Simulation summary

Cu8Rh (#139) by v2-sregTM → density of states within about 0.4 eV of the Fermi level 0.461 states/eV per atom